Computed values

MACE-MPA-0 (machine-learned potential) predicts that RhPt2Cu4Ni (I4/mmm) has a compression modulus of 168 GPa.